First-principles data

- Cl6 Mn1 Rb2 [Fm3̄m, #225], moments aligned in the same direction: PBEsol+U net spin moment 0.33 μB/atom
- C1 Cr2 N3 Ti2 [Cmm2, #35], +1.5% strain applied along the [001] axis: SCAN+rVV10 net spin moment 0.00 μB/atom
- Co4 Pd1 [I4/mmm, #139]: rev-vdW-DF2 net spin moment 1.38 μB/atom
- Ge2 Pu1 [P6/mmm, #191]: HISS (remark: not the ground state) net spin moment 1.65 μB/atom